Simulation summary

Compound  Space group  Theory  Atomic volume [Å³/atom]
ScCsOS  Pmm2  MACE-MPA-0 (machine-learned potential)  27.9